Calculated properties

compound	symmetry	functional	result
rhombohedral Sr2Pt6SiAs	R-3m, No. 166	r2SCAN	mean Bader atomic volume of strontium 19.0 Å^3; mean Bader atomic volume of platinum 23.8 Å^3; mean Bader atomic volume of silicon 8.9 Å^3; mean Bader atomic volume of arsenic 15.3 Å^3
RbSr2IO6	R-3	r2SCAN	mean Bader atomic volume of rubidium 23.8 Å^3; mean Bader atomic volume of strontium 18.5 Å^3; mean Bader atomic volume of iodine 8.4 Å^3; mean Bader atomic volume of oxygen 16.0 Å^3
orthorhombic Na2PbBr4	Cmmm, No. 65	r2SCAN+rVV10	mean Bader atomic volume of sodium 9.8 Å^3; mean Bader atomic volume of lead 24.6 Å^3; mean Bader atomic volume of bromine 41.5 Å^3
cubic La4RhAg	F-43m, No. 216	r2SCAN	mean Bader atomic volume of lanthanum 28.9 Å^3; mean Bader atomic volume of rhodium 29.4 Å^3; mean Bader atomic volume of silver 31.8 Å^3
tetragonal Y2NiIr3Ge4	P-4m2, No. 115	r2SCAN	mean Bader atomic volume of yttrium 15.1 Å^3; mean Bader atomic volume of nickel 14.1 Å^3; mean Bader atomic volume of iridium 23.2 Å^3; mean Bader atomic volume of germanium 15.2 Å^3
monoclinic Sr4AgN	P21/c, No. 14	r2SCAN	mean Bader atomic volume of strontium 31.0 Å^3; mean Bader atomic volume of silver 66.4 Å^3; mean Bader atomic volume of nitrogen 26.9 Å^3
tetragonal Ba3Ti2O7	I4/mmm, No. 139	r2SCAN	mean Bader atomic volume of barium 22.1 Å^3; mean Bader atomic volume of titanium 7.0 Å^3; mean Bader atomic volume of oxygen 13.0 Å^3
orthorhombic Sc2Ru5P3	Cmc21, No. 36	r2SCAN	mean Bader atomic volume of scandium 9.8 Å^3; mean Bader atomic volume of ruthenium 15.9 Å^3; mean Bader atomic volume of phosphorus 14.1 Å^3
Ni5Ga6	Immm	r2SCAN	mean Bader atomic volume of nickel 12.3 Å^3; mean Bader atomic volume of gallium 12.9 Å^3
rh-In2O3	-	r2SCAN	mean Bader atomic volume of indium 12.0 Å^3; mean Bader atomic volume of oxygen 13.2 Å^3
tetragonal Ba8Bi5Te	I-4, No. 82	r2SCAN+rVV10	mean Bader atomic volume of barium 31.2 Å^3; mean Bader atomic volume of bismuth 57.5 Å^3; mean Bader atomic volume of tellurium 53.6 Å^3
rhombohedral Y3ZrCo8	R3m, No. 160	r2SCAN	mean Bader atomic volume of yttrium 14.2 Å^3; mean Bader atomic volume of zirconium 14.7 Å^3; mean Bader atomic volume of cobalt 15.3 Å^3
double perovskite Y2NiMnO6	-	r2SCAN+U	mean Bader atomic volume of yttrium 11.9 Å^3; mean Bader atomic volume of nickel 8.3 Å^3; mean Bader atomic volume of manganese 6.6 Å^3; mean Bader atomic volume of oxygen 11.6 Å^3
CoPdSb	P4/nmm	r2SCAN	mean Bader atomic volume of cobalt 11.7 Å^3; mean Bader atomic volume of palladium 17.9 Å^3; mean Bader atomic volume of antimony 18.3 Å^3
monoclinic Zn2InRuO6	C2/c, No. 15	r2SCAN	mean Bader atomic volume of zinc 10.6 Å^3; mean Bader atomic volume of indium 11.6 Å^3; mean Bader atomic volume of ruthenium 10.0 Å^3; mean Bader atomic volume of oxygen 12.7 Å^3
trigonal Ba2Au12Ga7	P-3, No. 147	r2SCAN	mean Bader atomic volume of barium 24.5 Å^3; mean Bader atomic volume of gold 22.9 Å^3; mean Bader atomic volume of gallium 14.2 Å^3
orthorhombic LaBi5	Cmmm, No. 65	r2SCAN+rVV10	mean Bader atomic volume of lanthanum 24.2 Å^3; mean Bader atomic volume of bismuth 32.6 Å^3
RbLiSnCl4	P21/m	r2SCAN+rVV10	mean Bader atomic volume of rubidium 28.9 Å^3; mean Bader atomic volume of lithium 3.3 Å^3; mean Bader atomic volume of tin 23.6 Å^3; mean Bader atomic volume of chlorine 33.9 Å^3
rhombohedral SrZn3(CO3)4	R32, No. 155	r2SCAN	mean Bader atomic volume of strontium 15.9 Å^3; mean Bader atomic volume of zinc 8.9 Å^3; mean Bader atomic volume of carbon 3.0 Å^3; mean Bader atomic volume of oxygen 13.1 Å^3
orthorhombic Ba2CdSe3	Pnma, No. 62	r2SCAN+rVV10	mean Bader atomic volume of barium 27.8 Å^3; mean Bader atomic volume of cadmium 20.4 Å^3; mean Bader atomic volume of selenium 36.7 Å^3
ε-FeSi-type NiSi	-	r2SCAN	mean Bader atomic volume of nickel 11.0 Å^3; mean Bader atomic volume of silicon 11.2 Å^3
monoclinic AgAuTe2	C2/m, No. 12	r2SCAN+rVV10	mean Bader atomic volume of silver 20.3 Å^3; mean Bader atomic volume of gold 23.4 Å^3; mean Bader atomic volume of tellurium 28.0 Å^3
TTB-type K2CeNb5O15	-	r2SCAN+U	mean Bader atomic volume of potassium 18.8 Å^3; mean Bader atomic volume of cerium 16.4 Å^3; mean Bader atomic volume of niobium 8.9 Å^3; mean Bader atomic volume of oxygen 14.2 Å^3
rhombohedral Fr2LiGa3F12	R-3m, No. 166	r2SCAN	mean Bader atomic volume of francium 39.3 Å^3; mean Bader atomic volume of lithium 3.0 Å^3; mean Bader atomic volume of gallium 6.5 Å^3; mean Bader atomic volume of fluorine 14.1 Å^3